Computed values

[B2GP-PLYP-D3(BJ)//ωB97X-D3(BJ)] gaseous ZrCl4(NCMe), name: (acetonitrile)tetrachlorozirconium (remark: not checked against measurements; the ion may have a lower form): AEA (anion rearranges) = 1.34 eV
[DD-PBE0 on HSE06 geometries] hexagonal GeO2, Hf–vacancy complex (Hf_Ge–V_Ge), charge -1, spin 1/2, about C1 symmetry, nucleus: O with 1 O at 1.31 Å and 1 Ge at 1.85 Å, 1.31 Å from the atom with the most spin: a_iso(¹⁷O) = -36.2 MHz, ¹⁷O dipolar hyperfine coupling T (A∥ = a_iso + 2T) = -55.6 MHz, oxygen-17 quadrupole coupling constant (QCC) = -13.3 MHz, ∫(ρ↑ − ρ↓) dV over the atom's Voronoi cell = 0.296 electrons
[HSE06 at r2SCAN's lattice] AlN, Mg–H complex (Mg_Al–H_i), charge 0, Cs symmetry, local vibrational mode: the 2nd highest of 3, a bend or wag of H across its bond to N: vibrational frequency in the harmonic approximation = 1028 cm⁻¹
[ωB97X-D3(BJ)] gas-phase protonolysis CpRh(CO)2 + CH3CH2OH → Rh(CH3CH2O)(CO)2 + CpH: interatomic distance R(H-C) of the newly created bond in the second product = 1.11 Å, H-C Mayer BO (bond formed, product 2) = 0.92
[GGA-PBEsol] bare Mo(110), band of the N-H stretch of NH bonded to two Mo and N (one mode per cell) at the reacting site after the step N2H4 → NHNH2* + H* (N2H4 dissociates at a bond to H), 1.1 nm² cell (remark: the product may have lower forms): average interatomic distance in the bonds that stretch = 1.029 Å
[rev-vdW-DF2] amorphous InGaZnO4 surface with 6.9 OH groups per nm², band of the Si-O stretch of O bonded to Ga and Si (one mode per cell) at the reacting site before the step O-SiH2(NEt2)* + H2O → O-SiH2(OH)* + HNEt2 (earlier: SiH2(NEt2)2 binds at O-H and loses NEt2 as HNEt2), cell area 1.2 nm² (remark: one small patch, and a learned potential made the glass): average interatomic distance in the bonds that stretch = 1.639 Å
[r2SCAN on PBEsol geometries] CoSi (#198), Si lattice sites left vacant at random, defect site fraction 6.2/100 overall, 12% on Si sites, spin-polarized with FM initial guess (remark: not fully relaxed; this functional tends to overestimate metals' moments): average local moment magnitude = 0.33 μ_B, largest local magnetic moment magnitude = 1.54 μ_B
[r²SCAN] cubic SrTiO3, Re on the Sr site (remark: the spin is unsure): number of unpaired spins in charge state +5 = 0.0, number of unpaired spins in charge state +4 = 1, number of unpaired spins in charge state +3 = 2, number of unpaired spins in charge state +1 = 2, local magnetic moment on the Re atom in charge state +4, within its PAW sphere = 0.82 μ_B, local magnetic moment on the Re atom in charge state +3, within its PAW sphere = 1.62 μ_B
[r2SCAN+rVV10] a free-standing (001) film of 6 cation layers cut from polar orthorhombic (Pca21) ZrO2, polar axis c, 1×2 cell, with 2 × (OH⁻ added on the positive face and H⁺ added on the negative face), doped with 2 Nd for Zr and 1 O vacancy per 53 Å² cell, dopants in the outermost cation layer at the polarization's positive face (remark: not checked against measurements; includes a lasting rearrangement of the host; sensitive to the arrangement of H): doping-induced change in the vacuum level difference (positive polar surface minus negative polar surface) = -0.28 eV
[r2SCAN+rVV10] one Ca atom on free-standing monolayer 1H-WSe2 with a vacancy of one W and all its six Se neighbours, at the transition state for passing through: perpendicular distance from the mid-plane of the sheet = 0.00 Å, Bader charge on the Ca atom = 1.40 e, Hirshfeld moment on Ca = 0.00 μ_B, M_tot = 0.0 μ_B, shortest Ca-W distance = 3.25 Å, deformation energy, E_def, of the 2D sheet = 0.18 eV
[HSE] a-InGaZnO (In:Ga:Zn = 4:2:3) with one O atom replaced by Cl (remark: a learned potential made the glass; not checked against measurements; some of the neutral vacancies are shallow in r2SCAN, and may ionise in a larger cell): standard deviation over sites of the Fermi level, counted upwards from the conduction band minimum, at which the ion takes two electrons and parts into a neutral O vacancy and a distant ion (charge +1) = 0.17 eV
[PBEsol on rescaled r2SCAN geometries] Mo3Si (#223), He bound to the Si vacancy, He surrounded by 2 Mo and 4 Si, a single Mo shifted onto the Si sublattice, vacancy creation included, He supplied as gas, removed Si to pure Si (remark: not checked against measurements): solution energy without ZPE correction = 6.20 eV, energy of solution corrected for zero-point vibrations using r2SCAN frequencies = 6.29 eV
[LC-ωPBE-D3(BJ)/SMD//B3LYP-D4] the aqueous cleavage of the Si-O bond of SiF3-OTi(OH)3 (a cluster model of a silicate of Ti) by H3PO4, 3 further explicit waters, etchant at 1 mol/L, associative path (remark: this method missed its lab check; the vibrations don't confirm a saddle; includes the metal's uptake of water; the metal may hold too few waters; forms with a further bridge, which can be much lower, were left out): ΔG(TS3, Si–O cleavage) vs. separated reactants at 25 °C = 40.8 kJ/mol
[r2SCAN molecular dynamics] initially clean Al(111) with 7.3 F atoms added per nm², recoil ejection of AlF from the surface, single trajectory, E_recoil = 5.364 eV, whole-group kick of AlF (shared ligands counted) outward along the surface normal, 7 Al-Al + 1 F-Al anchoring bonds, Al depth 4.69 Å below the highest atom, 0.83 nm² cell at 0 K: magnetisation integrated within the AlF group's atomic spheres at t = 126.13 fs = 0.00 μ_B, magnetisation integrated within the AlF group's atomic spheres at t = 168.63 fs = 0.00 μ_B, magnetisation integrated within the AlF group's atomic spheres at t = 224.2 fs = 0.00 μ_B, magnetisation integrated within the AlF group's atomic spheres at t = 289.58 fs = 0.00 μ_B, magnetisation integrated within the AlF group's atomic spheres at t = 358.23 fs = 0.00 μ_B
[PBEsol ΔSCF on r2SCAN+rVV10 geometries] amorphous Al2O3 with a surface OH density of 7.2 nm⁻², Zn atom (in C2H5Zn; bonded to C, and to 2 O of the surface) of the adsorbed product of the step O-H* + ZnEt2 → O-ZnEt* + C2H6, 0.90 nm⁻² coverage (remark: its lab check passed, but had no case like this; one small patch, and a learned potential made the glass; the surface is metastable, as it has a lower form; its calibration, in a metal, may not carry over; the product may have lower forms): Zn 2p3/2 BE (vs. E_vac of the adsorbate-free surface, one-point calibration to experiment) = 1027.57 eV
[TASK on r2SCAN geometries] P63mc phase of InN incorporating 2.0×10²¹ Si atoms per cm³ in place of 6.25% of its In atoms, neutral dopants arranged periodically, fixed undoped r2SCAN cell, without spin-orbit interaction (remark: not checked against measurements): dopant-induced VB edge shift (host-core reference) = -0.039 eV, spectral weight retained by the valence band edge = 77 %, silicon character of the valence band edge = 0.2 %, doping-induced conduction band edge shift (aligned at the host cores) = -0.190 eV, remaining spectral weight at the bottom of the conduction band = 95 %, Si-projected weight of the conduction-band edge = 3.1 %